DFT results

AM05 run on YZr2Cu9 [R-3m], neutral copper vacancy (site 2 of 3), 36-atom cell, from the pure elements (remark: doubtful: it includes the strain energy of another functional's geometry) finished: defect formation energy = 1.45 eV
r²SCAN run on MoReS4, neutral Mo vacancy (site 1 of 2) in a sheet, 36-atom cell, from the pure elements (remark: doubtful: a missing or small moment may come from starting with too little spin, or none) finished: defect formation energy = 4.73 eV
r²SCAN+rVV10 run on r-BN [R3m], neutral He interstitial, 50-atom cell, B-rich finished: defect formation energy = 1.12 eV
PET-OMAD-S (machine-learned potential) run on RbLiCdS2 [C2/m], neutral sulfur vacancy (5-fold site), 30-atom cell, from the pure elements finished: defect formation energy = 2.88 eV
HSE run on K2TiNbO6 [P4mm], neutral potassium vacancy (site 1 of 2), 30-atom cell, from the pure elements (remark: doubtful: it includes the strain energy of another functional's geometry) finished: defect formation energy = 4.51 eV
GGA-PBEsol run on Y3Pd8Cu [Cm], neutral interstitial carbon, 36-atom cell, from the pure elements finished: defect formation energy = 1.16 eV
DFT-LDA run on ZrGaSe [P4/nmm], neutral Se-on-Ga antisite, 24-atom cell, from the pure elements (remark: doubtful: it includes the strain energy of another functional's geometry) finished: defect formation energy = -1.38 eV
GGA-PBEsol run on NiAu4Zn3 [P4/mmm], neutral gold vacancy (next to 6 Au, 4 Ni and 4 Zn), 32-atom cell, from the pure elements finished: defect formation energy = 1.14 eV
GGA-PBEsol run on Hg2SeTe [R3m], neutral Te-on-Se antisite (site 2 of 2), 32-atom cell, from the pure elements finished: defect formation energy = 0.11 eV
mBEEF run on LaCoN3 [P-1], neutral cobalt vacancy, 30-atom cell, from the pure elements (remark: doubtful: it includes the strain energy of another functional's geometry) finished: defect formation energy = 1.23 eV
vdW-DF2 run on Sn4PtS2Se8 [P3m1], neutral tin-on-sulfur antisite defect (next to 3 Pt), 45-atom cell, from the pure elements (remark: doubtful: it includes the strain energy of another functional's geometry) finished: defect formation energy = 1.29 eV
MACE-MPA-0 (machine-learned potential) run on UFe3B2 [P6/mmm], neutral B vacancy, 36-atom cell, from the pure elements finished: defect formation energy = 2.02 eV
GGA-PBEsol run on Hf5Ti2C7 [C2/m], neutral carbon vacancy (site 4 of 4), 42-atom cell, from the pure elements finished: defect formation energy = 0.77 eV
r²SCAN run on NbRhPtPd [I-4m2], neutral rhodium-on-niobium antisite defect, 32-atom cell, from the pure elements finished: defect formation energy = 2.17 eV
r²SCAN run on Fr2KAgF6 [Fm-3m], neutral fluorine vacancy, 30-atom cell, from the pure elements finished: defect formation energy = 1.36 eV
PET-OMat-S (machine-learned potential) run on La2VIr4Si3 [P-4m2], neutral iridium self-interstitial, 30-atom cell, from the pure elements (remark: doubtful) finished: defect formation energy = 2.65 eV
r²SCAN run on MgY3Rh8 [Cm], neutral Y vacancy (next to 3 Mg, 12 Rh and 1 Y), 36-atom cell, from the pure elements finished: defect formation energy = 3.72 eV
r²SCAN run on Mg15Mn [P-6m2], neutral magnesium vacancy (site 2 of 5), 48-atom cell, Mg-rich (remark: doubtful: it includes the strain energy of another functional's geometry) finished: defect formation energy = 0.84 eV
WC run on Ga8As5Sb3 [P-4], neutral Sb-on-As antisite (site 1 of 4), 32-atom cell, from the pure elements (remark: doubtful: it includes the strain energy of another functional's geometry) finished: defect formation energy = 0.56 eV
PET-MAD-S 1.6 (machine-learned potential) run on Ag2Ga2Se3Po [C2], neutral Po vacancy, 32-atom cell, from the pure elements finished: defect formation energy = 1.48 eV
mBEEF run on Ti4CuSi4 [C2/m], neutral titanium self-interstitial, 27-atom cell, from the pure elements (remark: doubtful: it includes the strain energy of another functional's geometry) finished: defect formation energy = 2.83 eV
r²SCAN run on Hf2ZrNi4Si4 [C2/m], neutral Ni-on-Si antisite (9-fold site), 33-atom cell, from the pure elements finished: defect formation energy = 1.76 eV
HSE run on Mo5Ag [C2/m], neutral silver-on-molybdenum antisite defect (site 3 of 3), 36-atom cell, Ag-rich (remark: doubtful: it includes the strain energy of another functional's geometry) finished: defect formation energy = 1.47 eV
MACE-MPA-0 (machine-learned potential) run on Cd5HgSe3Te3 [P3m1], neutral selenium vacancy (site 2 of 3), 36-atom cell, from the pure elements finished: defect formation energy = 2.81 eV
TM run on Zr2PtPdCu2In2 [P-4m2], neutral In-on-Pd antisite, 32-atom cell, from the pure elements (remark: doubtful: it includes the strain energy of another functional's geometry) finished: defect formation energy = 1.75 eV
r²SCAN+D3(BJ) run on Ag2HgSe2 [C2/m], neutral interstitial fluorine, 35-atom cell, from the pure elements finished: defect formation energy = -1.81 eV
HSE run on Ir2Al3 [P-3m1], neutral aluminum self-interstitial, 45-atom cell, Al-rich (remark: doubtful: it includes the strain energy of another functional's geometry) finished: defect formation energy = -1.34 eV
r²SCAN+D3(BJ) run on ordered Sc0.5In0.125Ga0.375N [P3m1], neutral gallium vacancy (site 2 of 3), 48-atom cell, from the pure elements (remark: doubtful: the cells may differ in a second way, such as a distortion that only some of them made, so their differences needn't come from the stated change) finished: defect formation energy = 6.83 eV
r²SCAN run on Ti2Ir2CoCuAl2 [P-4m2], neutral copper vacancy, 32-atom cell, from the pure elements finished: defect formation energy = 0.34 eV
HSE run on Cd2HfSnO6 [R3], neutral oxygen vacancy (site 2 of 2), 30-atom cell, from the pure elements (remark: doubtful: it includes the strain energy of another functional's geometry) finished: defect formation energy = 4.11 eV
r²SCAN+SOC run on Ca2PtPd3Si4 [P-4m2], neutral platinum-on-silicon antisite defect (site 1 of 3), 40-atom cell, from the pure elements (remark: doubtful: it includes the strain energy of another functional's geometry) finished: defect formation energy = 0.16 eV
HSE run on ordered TaW1.5Mo0.5N3 [P3m1], neutral tantalum-on-molybdenum antisite defect, 48-atom cell, from the pure elements (remark: doubtful: it includes the strain energy of another functional's geometry) finished: defect formation energy = -1.76 eV